Q: What does r2SCAN give for Al6Zn8Cu3Y2 in R-3m?
A: The phonon-limited resistivity at 300 K along the best direction in r2SCAN is 15.41 μΩ cm, the ratio of the highest to the lowest resistivity by direction in r2SCAN is 1.15, the phonon-limited resistivity at 77 K by Ziman's formula in r2SCAN is 2.57 μΩ cm, the rise of the phonon-limited resistivity with temperature at 300 K in r2SCAN is 0.368 % per K, the Drude lifetime of the electrons at 300 K in r2SCAN is 16.6 fs and the plasma energy in r2SCAN is 4.18 eV.

Q: What does r2SCAN give for inverse perovskite InSc3N?
A: The phonon-limited resistivity at 300 K along the best direction in r2SCAN is 21.50 μΩ cm, the ratio of the highest to the lowest resistivity by direction in r2SCAN is 1.00, the phonon-limited resistivity at 77 K by Ziman's formula in r2SCAN is 1.61 μΩ cm, the rise of the phonon-limited resistivity with temperature at 300 K in r2SCAN is 0.423 % per K, the Drude lifetime of the electrons at 300 K in r2SCAN is 25.8 fs and the plasma energy in r2SCAN is 2.97 eV.

Q: What does r2SCAN give for Ti2Be2C3 in R-3m?
A: The phonon-limited resistivity at 300 K along the best direction in r2SCAN is 10.57 μΩ cm, the ratio of the highest to the lowest resistivity by direction in r2SCAN is 3.08, the phonon-limited resistivity at 77 K by Ziman's formula in r2SCAN is 0.45 μΩ cm, the rise of the phonon-limited resistivity with temperature at 300 K is 0.567 % per K, the Drude lifetime of the electrons at 300 K in r2SCAN is 30.1 fs and the plasma energy in r2SCAN is 3.45 eV.

Task: estimate the r2SCAN result for fluorite-type ScH2 in Fm-3m.
Answer: phonon-limited resistivity at 300 K along the best direction in r2SCAN 14.77 μΩ cm, ratio of the highest to the lowest resistivity by direction in r2SCAN 1.00, phonon-limited resistivity at 77 K by Ziman's formula in r2SCAN 1.08 μΩ cm, rise of the phonon-limited resistivity with temperature at 300 K in r2SCAN 0.440 % per K, Drude lifetime of the electrons at 300 K in r2SCAN 14.1 fs and plasma energy in r2SCAN 4.84 eV

Q: What does r2SCAN give for ScZr2B4C in R-3m?
A: The phonon-limited resistivity at 300 K along the best direction in r2SCAN is 11.28 μΩ cm, the ratio of the highest to the lowest resistivity by direction in r2SCAN is 1.01, the phonon-limited resistivity at 77 K by Ziman's formula in r2SCAN is 0.42 μΩ cm, the rise of the phonon-limited resistivity with temperature at 300 K is 0.537 % per K, the Drude lifetime of the electrons at 300 K in r2SCAN is 23.9 fs and the plasma energy in r2SCAN is 4.25 eV.

Q: What does r2SCAN give for AlNb6Ta in R-3m?
A: The phonon-limited resistivity at 300 K along the best direction in r2SCAN is 39.28 μΩ cm, the ratio of the highest to the lowest resistivity by direction in r2SCAN is 1.04, the phonon-limited resistivity at 77 K by Ziman's formula in r2SCAN is 6.68 μΩ cm, the rise of the phonon-limited resistivity with temperature at 300 K in r2SCAN is 0.357 % per K, the Drude lifetime of the electrons at 300 K in r2SCAN is 4.3 fs and the plasma energy in r2SCAN is 5.38 eV.

Q: What does r2SCAN give for half-Heusler CuMgSb?
A: The phonon-limited resistivity at 300 K along the best direction in r2SCAN is 25.88 μΩ cm, the ratio of the highest to the lowest resistivity by direction in r2SCAN is 1.00, the phonon-limited resistivity at 77 K by Ziman's formula in r2SCAN is 4.33 μΩ cm, the rise of the phonon-limited resistivity with temperature at 300 K in r2SCAN is 0.358 % per K, the Drude lifetime of the electrons at 300 K in r2SCAN is 39.6 fs and the plasma energy in r2SCAN is 2.18 eV.

Q: What does r2SCAN give for PtScLi in Cmcm?
A: The phonon-limited resistivity at 300 K along the best direction in r2SCAN is 34.55 μΩ cm, the ratio of the highest to the lowest resistivity by direction in r2SCAN is 1.16, the phonon-limited resistivity at 77 K by Ziman's formula in r2SCAN is 6.10 μΩ cm, the rise of the phonon-limited resistivity with temperature at 300 K in r2SCAN is 0.367 % per K, the Drude lifetime of the electrons at 300 K in r2SCAN is 12.9 fs and the plasma energy in r2SCAN is 3.23 eV.

Task: estimate the r2SCAN result for Zn3Mo in Pm-3m.
Answer: phonon-limited resistivity at 300 K along the best direction in r2SCAN 9.12 μΩ cm, ratio of the highest to the lowest resistivity by direction in r2SCAN 1.00, phonon-limited resistivity at 77 K by Ziman's formula in r2SCAN 1.06 μΩ cm, rise of the phonon-limited resistivity with temperature at 300 K in r2SCAN 0.378 % per K, Drude lifetime of the electrons at 300 K in r2SCAN 32.6 fs and plasma energy in r2SCAN 4.05 eV

Q: What does r2SCAN give for Zr3ScN4 in Pm-3m?
A: The phonon-limited resistivity at 300 K along the best direction in r2SCAN is 12.72 μΩ cm, the ratio of the highest to the lowest resistivity by direction in r2SCAN is 1.00, the phonon-limited resistivity at 77 K by Ziman's formula is 0.96 μΩ cm, the rise of the phonon-limited resistivity with temperature at 300 K in r2SCAN is 0.446 % per K, the Drude lifetime of the electrons at 300 K in r2SCAN is 6.5 fs and the plasma energy in r2SCAN is 7.72 eV.

Q: What does r2SCAN give for KAu2 in Fd-3m?
A: The phonon-limited resistivity at 300 K along the best direction in r2SCAN is 23.33 μΩ cm, the ratio of the highest to the lowest resistivity by direction in r2SCAN is 1.00, the phonon-limited resistivity at 77 K by Ziman's formula in r2SCAN is 5.46 μΩ cm, the rise of the phonon-limited resistivity with temperature at 300 K in r2SCAN is 0.338 % per K, the Drude lifetime of the electrons at 300 K in r2SCAN is 8.1 fs and the plasma energy in r2SCAN is 5.08 eV.

Q: What does r2SCAN give for ZnTi4B6 in Cmmm?
A: The phonon-limited resistivity at 300 K along the best direction in r2SCAN is 15.38 μΩ cm, the ratio of the highest to the lowest resistivity by direction in r2SCAN is 2.09, the phonon-limited resistivity at 77 K by Ziman's formula in r2SCAN is 0.82 μΩ cm, the rise of the phonon-limited resistivity with temperature at 300 K in r2SCAN is 0.519 % per K, the Drude lifetime of the electrons at 300 K in r2SCAN is 29.4 fs and the plasma energy in r2SCAN is 2.98 eV.

Q: What does r2SCAN give for Dy2NiCu3Si4 in P-4m2?
A: The phonon-limited resistivity at 300 K along the best direction in r2SCAN is 9.63 μΩ cm, the ratio of the highest to the lowest resistivity by direction in r2SCAN is 1.29, the phonon-limited resistivity at 77 K by Ziman's formula in r2SCAN is 1.53 μΩ cm, the rise of the phonon-limited resistivity with temperature at 300 K in r2SCAN is 0.383 % per K, the Drude lifetime of the electrons at 300 K in r2SCAN is 17.4 fs and the plasma energy in r2SCAN is 4.99 eV.

Q: What does r2SCAN give for Zr3MgN4 in Pm-3m?
A: The phonon-limited resistivity at 300 K along the best direction in r2SCAN is 16.82 μΩ cm, the ratio of the highest to the lowest resistivity by direction in r2SCAN is 1.00, the phonon-limited resistivity at 77 K by Ziman's formula in r2SCAN is 1.33 μΩ cm, the rise of the phonon-limited resistivity with temperature at 300 K in r2SCAN is 0.447 % per K, the Drude lifetime of the electrons at 300 K in r2SCAN is 7.3 fs and the plasma energy in r2SCAN is 6.32 eV.

Task: estimate the r2SCAN result for Pt2PdZr in Cmcm.
Answer: phonon-limited resistivity at 300 K along the best direction in r2SCAN 12.84 μΩ cm, ratio of the highest to the lowest resistivity by direction in r2SCAN 1.43, phonon-limited resistivity at 77 K by Ziman's formula in r2SCAN 2.58 μΩ cm, rise of the phonon-limited resistivity with temperature at 300 K in r2SCAN 0.357 % per K, Drude lifetime of the electrons at 300 K in r2SCAN 48.3 fs and plasma energy in r2SCAN 2.54 eV

Q: What does r2SCAN give for V4TiB6 in Cmmm?
A: The phonon-limited resistivity at 300 K along the best direction in r2SCAN is 11.67 μΩ cm, the ratio of the highest to the lowest resistivity by direction in r2SCAN is 1.24, the phonon-limited resistivity at 77 K by Ziman's formula in r2SCAN is 0.49 μΩ cm, the rise of the phonon-limited resistivity with temperature at 300 K is 0.500 % per K, the Drude lifetime of the electrons at 300 K in r2SCAN is 31.8 fs and the plasma energy in r2SCAN is 3.39 eV.